{"compound": "rutile TiO2 with 2 Al for Ti and 1 O vacancy in 8 formula units", "system": "lowest arrangement found, (100) film at 0% biaxial strain, space group Cm, the ideal rutile cell's axes", "method": "PBEsol", "remark": "not checked against measurements; undoped rutile TiO2 comes out much too soft; includes local shifts around the defects", "mean polar displacement of Ti along a [Å]": 0.043, "mean polar displacement of Ti along b [Å]": 0.043, "mean polar displacement of Ti along c [Å]": 0.045, "ionic polarization from formal charges [μC/cm²]": 13.7}
{"compound": "antipolar orthorhombic (Pbca) ZrO2 with Y on 12.5% of the cation sites and compensating vacancies on 3.12% of the O sites, with the dopants clustered on neighbouring sites", "system": "Zr28Y4O62 cell at its equilibrium lattice parameters", "method": "r²SCAN", "remark": "not checked against measurements; the polar phase is strongly distorted", "energy relative to the polar Pca21 phase [meV per formula unit]": -4.8}
{"compound": "α-aluminum oxide", "system": "aluminum-site nickel (Ni_{Al}), in the q = +1 charge state", "method": "HSE06", "on-site force constant of Ni (softest direction) [eV/Å²]": 36.9, "on-site force constant of Ni (intermediate direction) [eV/Å²]": 38.5, "on-site force constant of Ni (stiffest direction) [eV/Å²]": 38.5}
{"compound": "Mg-Nb co-doped wurtzite GaN with 25% Mg and 12.5% Nb on the cation sites", "system": "σ = 0, Ga30Mg12Nb6N48 SQS (one configuration), homogeneous P reversal, wurtzite → h-BN-like → inverted wurtzite", "method": "r2SCAN+rVV10", "remark": "not checked against measurements", "switching barrier [meV per formula unit]": 206.4, "energy of the reversed state relative to the start, with the dopants left in place [meV per formula unit]": 1.4, "spontaneous polarization (half the charge switched along c) [μC/cm²]": 125.1}
{"compound": "a-HfO2 slab with 6.7 surface OH per nm²", "system": "reaction [C6H5S]* + HfCl4 → Cl* + [C6H5S]HfCl3 at a full inhibitor layer of benzenethiol (bound by PhSH + OH* → C6H5S* + H2O; 4.2 per nm²), 1.19 nm² periodic slab, gas held at 10 Pa", "method": "transition-state theory on optB88-vdW//r2SCAN+rVV10", "remark": "not checked against measurements; in the adsorbed product the ligand only bridges to the surface; one patch of a glass that a learned potential made; other bonds change too; with estimated vibrations", "log10 of the reverse rate constant in s⁻¹ (250 °C)": 4.5, "Arrhenius activation energy of desorption of the gaseous product (250 °C) [eV]": 0.99, "log10 of the rate constant of desorption of the gaseous product in s⁻¹ (250 °C)": 10.1}
{"compound": "amorphous InGaZnO4", "system": "Ga atom (bonded to 4 O; 2.81 Å from the defect) at interstitial H (charge -1; as a hydroxyl; nearest metals Zn at 2.6 Å, Ga at 2.7 Å, In at 2.7 Å, Zn at 2.8 Å and Ga at 2.8 Å)", "method": "HSE06 on r2SCAN geometries", "remark": "such values missed their lab check; a learned potential made the glass; metals trap two of the electrons, and in HSE06 such forms are almost never as stable as charge +1", "quadrupole coupling C_Q of ⁷¹Ga [MHz]": 17.8}
{"compound": "diamond cubic Si", "space_group": "Fd-3m", "system": "Ga on Si's site next to Zn on Si's site, charge 0, spin 1/2, about Cs symmetry, nucleus: Si with 3 Si at 2.32 to 2.36 Å and 1 Zn at 2.39 Å, with the most spin, mean of 2 alike", "method": "r2SCAN on HSE06 geometries", "remark": "probably depends on the cell's size; the isotropic part lacks core polarization", "isotropic ²⁹Si hyperfine coupling a [MHz]": -37.3, "axial ²⁹Si hyperfine coupling b (A∥ = a + 2b) [MHz]": -14.6}
{"compound": "(10-10) face of beta-Si3N4, initially unpassivated, after 4.5 N per square nanometer are each substituted with 3 Cl", "system": "1.32 nm² surface cell", "method": "r2SCAN+rVV10", "remark": "a rebuilt layer, which a real surface needn't reach; from a provisional projection", "mean ICOHP of the intact back bonds to N before the modification (surface Si bonded to 1 Cl of the added atoms) [eV]": -9.62, "mean ICOHP of the intact back bonds to N after the modification (surface Si bonded to 1 Cl of the added atoms) [eV]": -8.03}
{"compound": "yttrium-doped wurtzite GaN (33.3% of cation sites)", "system": "film orientation (0001), biaxial strain 0%, one Ga32Y16N48 SQS, switching path: uniform, via layered hexagonal", "method": "LDA", "remark": "the same calculation in r2SCAN+rVV10 missed its lab check; real films switch at far lower fields", "intrinsic coercive field from the path's steepest slope (forward) [MV/cm]": 27.5, "intrinsic coercive field from the path's steepest slope (backward) [MV/cm]": 27.6}
{"compound": "clean Rh(111) surface", "system": "Al atom (in C2H6Al; bonded to 2 C, and to 3 Rh of the surface) of reacted AlHMe2 (split into C2H6Al (on Rh) and H (on Rh)), θ = 1.01 nm⁻²", "method": "PBEsol ΔSCF on r2SCAN+rVV10 geometries", "remark": "not checked against measurements; other products may be lower", "core-level Al 2p3/2 binding-energy shift (relative to Al bonded to H and 2 C in gaseous AlHMe2, after adding the adsorbate-free surface's work function) [eV]": -2.07}
{"compound": "N vacancy with added F near the interface of pseudomorphic Al0.25Ga0.75N on GaN(0001)", "system": "1.6 Å deep in GaN, interface 1, Ga-face (0001) GaN/Al0.25Ga0.75N", "method": "HSE06", "remark": "one site in one model; this method missed its lab check", "isotropic Ga-69 hyperfine coupling of the atom with the most spin (charge state +1) [MHz]": 1834.0}
{"compound": "zinc-blende SiGe", "space_group": "F-43m", "system": "interstitial Cr, an ordered alloy, in the lowest form on its migration path", "method": "r²SCAN", "remark": "a rival form or path lies close; not checked against measurements", "relaxation volume (charge +1, Fermi level at the valence band top) [Å³]": 10.9, "relaxation volume (charge +1, Fermi level at the conduction band bottom) [Å³]": 8.1}
{"compound": "gas-phase dissociative electron attachment e⁻ + AsMe2(iPr) → AsMe(iPr) + CH3⁻", "method": "B2GP-PLYP-D3(BJ)//ωB97X-D3(BJ)", "remark": "not checked against measurements", "thermochemical threshold energy at 0 K [eV]": 2.76}
{"compound": "a polycrystalline CsCl-type RhAl interconnect line with a 1 nm nonconducting liner", "system": "trench twice as deep as wide, 295 K, diffuse walls, grains as long as the conductor is wide", "method": "PBEsol + a Boltzmann-Landauer line model", "remark": "not checked against measurements; some of the line model's inputs missed their lab checks; the grain boundaries' resistance may not be converged", "resistance per length (8 nm wide trench) [Ω/μm]": 10100, "resistance per length (10 nm wide trench) [Ω/μm]": 4600, "resistance per length (15 nm wide trench) [Ω/μm]": 1200, "resistance per length (20 nm wide trench) [Ω/μm]": 486, "resistance per length (50 nm wide trench) [Ω/μm]": 32.9, "resistance per length (12 nm wide trench) [Ω/μm]": 2490}
{"compound": "V_O–F complex near the a-HfO2/a-In2O3 interface", "system": "0.6 Å into the a-In2O3 from interface 1", "method": "HSE06", "remark": "one site in one model; shallow levels aren't counted", "stable charge across the gap of amorphous In2O3 [e]": 1}
{"compound": "reaction AlCpCl* → Al(Cp)* + Cl* on Al-terminated θ-CuAl2(001)", "method": "harmonic transition-state theory on RPBE//rev-vdW-DF2", "log10 of the forward rate constant in s⁻¹ (200 °C)": 1.8, "log10 of the forward rate constant in s⁻¹ (300 °C)": 3.4, "log10 of the forward rate constant in s⁻¹ (400 °C)": 4.5, "log10 of the backward rate constant in s⁻¹ (300 °C, per site at unit coverages)": 2.8}
{"compound": "α-cristobalite SiO2(101) surface with 4.9 single silanols/nm²", "system": "etch step (*O)3HfF + HCl(g) → (*O)2HfClF···*OH (HCl adding across the Hf-O back bond; Hf in place of the reacting Si atom), 1.63 nm² surface cell", "method": "RPBE//r2SCAN+rVV10", "remark": "r2SCAN+rVV10 missed its lab check on barriers; a lower adsorbed state, with the proton already passed, may exist", "activation barrier (from the adsorbed state) [eV]": 0.27}
{"compound": "phosphosilicate glass with one P to eight Si (modelled as Si32P4O74)", "system": "reaction Si-O + NH3 → Si-NH2 + H-O of one molecule with one Si-O bond, at one 1.6 Å bond picked as typical, with the attacked Si bonded to 4 O, and the leaving O to 2 Si at an angle of 161° to the bond", "method": "r2SCAN+rVV10", "remark": "the glass is a bond-switching model", "zero-point correction to the energy of the molecule beside the bond before it reacts (relative to the free gas and the empty glass) [eV]": 0.06}
{"compound": "Ru_6 cluster adsorbed on Pt(111)", "system": "lowest-lying isomer found, unreacted with the support", "method": "RPBE", "remark": "the same calculation in r2SCAN+rVV10 missed its lab check", "binding energy per atom against isolated adatoms (positive if bound) [eV]": 0.69, "energy to detach one atom as an isolated adatom [eV]": 1.01, "energy per atom relative to the bulk metal [eV]": 1.22, "binding energy per atom against free atoms (positive if bound) [eV]": 4.75, "energy to split into adsorbed clusters of 4 and 2 atoms [eV]": 1.29, "energy to split into adsorbed clusters of 3 and 3 atoms [eV]": 1.54}
{"compound": "single Ru adatom on a free-standing pristine hexagonal SiO2 bilayer", "system": "adatom at its binding site", "method": "r2SCAN+rVV10", "Bader charge of Ru [e]": 0.06, "Hirshfeld moment of Ru [μB]": 1.85, "net spin moment [μB]": 2, "shortest Ru-O distance [Å]": 2.14, "shortest Ru-Si distance [Å]": 2.30}
{"compound": "free pair of neutral sodium and iron atoms", "system": "lowest potential curve found, separated-atom asymptote set to zero", "method": "scalar-relativistic MP2", "remark": "not checked against measurements", "interaction energy (1.6 Å apart) [eV]": 4.006, "interaction energy (1.8 Å apart) [eV]": 1.644, "interaction energy (2 Å apart) [eV]": 0.453, "interaction energy (2.2 Å apart) [eV]": -0.146, "interaction energy (2.4 Å apart) [eV]": -0.398}
{"compound": "Ru(C4H5NO4)(H2O)3⁺ (aq)", "system": "octahedral, doublet, ligand bound by 1 amine N and 2 carboxyl O; ligand, in any protonation state: iminodiacetate", "method": "ωB97M-V/SMD//B3LYP-D4 with no outer waters", "HOMO energy [eV]": -9.646, "LUMO energy (may be a diffuse state) [eV]": -1.044, "continuum solvation energy [kJ/mol]": -482.5, "dipole moment (about the center of mass) [D]": 22.83}
{"compound": "amorphous mixed oxide of indium, gallium and zinc in the atomic proportions 2:2:1", "system": "O atom (bonded to 1 In and 2 Ga at 1.87 to 2.16 Å), sample 1, generated by quenching, no defect introduced", "method": "HSE06 on r2SCAN geometries", "remark": "such values missed their lab check; a learned potential made the glass", "quadrupole coupling C_Q of ¹⁷O [MHz]": 5.91}
{"compound": "α-gallium(III) nitride", "system": "gallium–nitrogen divacancy (Vac_{Ga}–Vac_{N}), energetically preferred configuration in each charge state", "method": "HSE06", "remark": "not checked against measurements", "relaxation volume (charge -1, Fermi level at the valence band top) [Å³]": -1.6, "relaxation volume (charge -1, Fermi level at the conduction band bottom) [Å³]": -7.7, "slope of the formation energy with tensile biaxial strain in the (001) plane (charge -1, Fermi level at the valence band top) [meV/%]": 44, "slope of the formation energy with tensile strain under uniaxial stress along [100] (charge -1, Fermi level at the valence band top, minimum over orientations) [meV/%]": -9, "slope of the formation energy with tensile strain under uniaxial stress along [100] (charge -1, Fermi level at the valence band top, maximum over orientations) [meV/%]": 58}
{"compound": "CH3OH* → CH3* + OH* on Mo(111)", "method": "harmonic transition-state theory on RPBE//rev-vdW-DF2", "log10 of the forward rate constant in s⁻¹ (200 °C)": -0.2, "log10 of the forward rate constant in s⁻¹ (300 °C)": 2.0, "log10 of the forward rate constant in s⁻¹ (400 °C)": 3.5, "log10 of the backward rate constant in s⁻¹ (300 °C, per site at unit coverages)": -9.8, "log10 of the reaction probability per collision from the gas (300 °C)": -11.0}
{"compound": "HCOOH on the bare (110) surface of rutile SnO2", "system": "coverage 0.78 per nm², reacted: split into CHO2 (on Sn) and H (on O), 1 O-H bond opened", "method": "RPBE-D3//r2SCAN+rVV10", "remark": "depends on the slab's thickness; other products may be lower", "reactive adsorption energy from the gas (negative if exothermic) [eV]": -2.25}
{"compound": "reaction TaF3(NH2)(g) → TaF2(NH2)(g) + F(g)", "method": "r2SCAN-D4//ωB97X-D3(BJ)", "remark": "not checked against measurements", "bond dissociation energy at 0 K [eV]": 6.03}
{"compound": "gas-phase dissociative ionization e⁻ + TiCl3(NMe2) → TiCl3⁺ + NMe2 + 2 e⁻", "method": "r2SCAN-D4//ωB97X-D3(BJ)", "remark": "not checked against measurements", "thermochemical threshold energy at 0 K [eV]": 11.85}
{"compound": "dissociation of adsorbed SiClI2 into SiClI* and I* on Si-terminated NiSi2(111)", "method": "rev-vdW-DF2", "remark": "not checked against measurements", "reaction energy (each species adsorbed separately) [eV]": -0.09}
{"compound": "Al(CH3)2 surface species on the mixed Al–Ni termination of NiAl(110) with cyclopentadienyl (Cp) preadsorbed at an areal density of 2.4 nm⁻²", "system": "surface cell area 1.64 nm²", "method": "rev-vdW-DF2", "remark": "the search may have missed a lower arrangement of the layer", "net Bader charge on the adsorbate [e]": 0.41, "work function change on adsorption [eV]": 0.15, "highest harmonic wavenumber of the adsorbate [cm-1]": 3003}
{"compound": "free pair of neutral yttrium and mercury atoms", "system": "lowest-lying state found, unrestricted orbitals", "method": "scalar-relativistic r2SCAN", "expectation value of S² (0.8 Å apart)": 0.77, "expectation value of S² (0.9 Å apart)": 0.76, "expectation value of S² (1 Å apart)": 0.76, "expectation value of S² (1.1 Å apart)": 0.76, "expectation value of S² (1.2 Å apart)": 3.76, "expectation value of S² (1.3 Å apart)": 3.76}
{"compound": "IrF2* + H* → IrF* + HF* on Ir(111)", "method": "rev-vdW-DF2", "remark": "this method puts whole depositions too far uphill", "reaction energy (each species adsorbed separately) [eV]": -0.24}